L12 FePd₃
functional: PBEsol
net moment: 1.08 μB per atom
measured: saturation moment per atom = 1 μB (Cu3Au type, approximate value)

CeLaCo₂Si₂ in P4mm, #99, +1% (001) biaxial strain
functional: LDA
largest spin moment on one atom: 0.439 μB

CdBe2N2 in P-3m1
functional: WC
hole mass (harmonic mean over directions): 0.656 m_e

SnSi₃O₈ in C2/m, #12, -2% (010) biaxial strain
functional: rigid-ion Morse (force field)
volume: 9.0 Å³ per atom

WMo₃S₈ in P6̄m2, #187, -0.5% (0001) biaxial strain
functional: PBE+D3(BJ)
volume: 17.2 Å³ per atom

cubic perovskite BaRuO₃, 4 GPa
functional: optB86b-vdW
density of states within about 0.2 eV of the Fermi level: 0.687 states/eV per atom
spin polarisation near the Fermi level: 1.59 %
largest spin moment on one atom: 0.760 μB

cubic PbZrO₃
functional: PBEsol
shear modulus (Hill average): 82.94 GPa
Young's modulus (Hill average): 214.0 GPa
elastic constant C11: 326.5 GPa
elastic constant C12: 91.55 GPa
elastic constant C44: 65.49 GPa
measured: C11 = 212 GPa (cubic perovskite, single crystal, paraelectric phase, 151 K above Tc, slightly clamped, Brillouin light scattering), C44 = 71.3 GPa (cubic perovskite, single crystal, paraelectric phase, about 151 K above the antiferroelectric transition, Brillouin light scattering)

NiV2O6, sheet, +1.5% biaxial strain in its plane
functional: PBEsol
remark: doubtful
mean electron mass: 3.17 electron masses

InSbSeTe₂, nanosheet, isotropic in-plane strain of +1.5%
functional: HSE06@PBE
remark: doubtful
electron affinity: 4.86 eV

Cu2ZnSnO4 in P4mm
functional: r2SCAN
density of states within about 0.2 eV of the Fermi level: 0.263 states/eV per atom

alpha-NaOH
functional: HSE06
calculated band gap: 4.52 eV

PtAgCuAl in Pmmm, -1% biaxial strain in the (001) plane
functional: LDA
volume: 13.7 Å³ per atom